Computed values

According to HSE06 on r2SCAN geometries, an O atom (bonded to 2 In and 2 Zn; 3.43 Å from the defect) at interstitial H (charge +1; as a hydroxyl; nearest metals Zn at 2.6 Å, In at 2.6 Å, In at 2.7 Å, Zn at 2.9 Å and Zn at 3.1 Å) in low-density a-InGaZnO4 model with ρ = 5.24 g·cm⁻³ (remark: such values missed their lab check; a learned potential made the glass) has a ¹⁷O quadrupole coupling C_Q (eQV_zz/h) of 2.14 MHz.